crystal	space group	observed	method	result
Tl4BS3Br	R3m, no. 160	-	DFT (r2SCAN)	mass density 6.35 g cm⁻³; E_coh 3.32 eV per atom
Na2PtH4	I4/mmm	-	DFT (r2SCAN)	mass density 4.50 g cm⁻³; E_compound − E_competing phases -31 meV/atom
Na3As-type Na3P	-	density = 1.75 g/cm³ (Na3As type, X-ray density)	DFT (r2SCAN)	mass density 1.79 g cm⁻³; E_compound − E_competing phases -173 meV/atom
Na2RhGaH6	Fm-3m, no. 225	-	DFT (r2SCAN)	mass density 3.79 g cm⁻³; E_compound − E_competing phases 103 meV/atom; E_coh 2.68 eV per atom; Fermi-level density of states 0.03 per eV per atom
TlVO2(SeO3)	Pna21	density = 5.616 g/cm³ (single crystal, calculated from X-ray cell, X-ray diffraction)	DFT (r2SCAN)	mass density 5.61 g cm⁻³; E_coh 4.55 eV per atom
Nb2S4IBr3	Cm, no. 8	-	r²SCAN+rVV10	mass density 4.61 g cm⁻³; E_compound − E_competing phases 149 meV/atom; E_coh 3.98 eV per atom
CdTi(BO3)2	P312	-	DFT (r2SCAN)	mass density 4.50 g cm⁻³; E_compound − E_competing phases 53 meV/atom; E_coh 6.05 eV per atom
MnRuP	P-62m, no. 189	-	DFT (PBE)	mass density 7.84 g cm⁻³; E_compound − E_competing phases 15 meV/atom; E_coh 5.20 eV per atom; Fermi-level density of states 0.61 per eV per atom
Na2BiCuCl6	R3, no. 146	-	DFT (r2SCAN)	mass density 3.40 g cm⁻³; E_compound − E_competing phases 16 meV/atom; E_coh 3.02 eV per atom
Sr2SiSeS3	P21	-	DFT (r2SCAN)	mass density 3.46 g cm⁻³; E_compound − E_competing phases 19 meV/atom; E_coh 4.56 eV per atom
VO2F	Cc, no. 9	-	DFT (r2SCAN)	mass density 3.44 g cm⁻³; E_compound − E_competing phases -7 meV/atom; E_coh 5.45 eV per atom
orthorhombic TlF	Pbcm, no. 57	density = 8.36 g/cm³ (293 K)	rev-vdW-DF2	mass density 8.45 g cm⁻³; E_compound − E_competing phases -206 meV/atom
Ge3As2Te6	R-3m, no. 166	density = 6.29 g/cm³ (trigonal, X-ray density)	r²SCAN+rVV10	mass density 6.31 g cm⁻³; E_compound − E_competing phases 33 meV/atom; E_coh 3.04 eV per atom
KNa2S	P-3m1, no. 164	-	DFT (r2SCAN)	mass density 1.47 g cm⁻³; E_coh 2.31 eV per atom; Fermi-level density of states 0.263 per eV per atom
KCu4As2	R-3m, no. 166	-	DFT (r2SCAN)	mass density 5.91 g cm⁻³; E_compound − E_competing phases -19 meV/atom; E_coh 3.39 eV per atom; Fermi-level density of states 0.27 per eV per atom
PtTl2	I4/mcm, no. 140	-	DFT (r2SCAN)	mass density 14.81 g cm⁻³; E_compound − E_competing phases 17 meV/atom; E_coh 3.38 eV per atom; Fermi-level density of states 0.33 per eV per atom
Zr2Hg	I4/mmm	-	DFT (PBEsol)	mass density 9.77 g cm⁻³; Fermi-level density of states 1.13 per eV per atom
K2S3	Cmc21, no. 36	density = 2.1 g/cm³	r²SCAN+rVV10	mass density 2.20 g cm⁻³; E_compound − E_competing phases -34 meV/atom; E_coh 3.19 eV per atom
CaAuSb	P63mc, no. 186	-	DFT (r2SCAN)	mass density 7.90 g cm⁻³; E_compound − E_competing phases -105 meV/atom; E_coh 3.61 eV per atom; Fermi-level density of states 0.02 per eV per atom
ZrCuBi	F-43m, no. 216	-	DFT (PBE)	mass density 9.05 g cm⁻³; E_compound − E_competing phases 346 meV/atom; E_coh 4.01 eV per atom; Fermi-level density of states 0.94 per eV per atom
YCo3B2	P6/mmm	-	DFT (r2SCAN)	mass density 7.42 g cm⁻³; E_coh 5.52 eV per atom; Fermi-level density of states 0.321 per eV per atom
Zr4RuP	P4/mcc, no. 124	-	DFT (r2SCAN)	mass density 7.05 g cm⁻³; E_coh 6.11 eV per atom; Fermi-level density of states 1.074 per eV per atom
zircon-type SmVO4	-	-	DFT (r2SCAN)	mass density 5.22 g cm⁻³; E_compound − E_competing phases -237 meV/atom
Bi2HgSe2Cl4	C2/m, no. 12	-	DFT (r2SCAN)	mass density 6.18 g cm⁻³; E_coh 2.54 eV per atom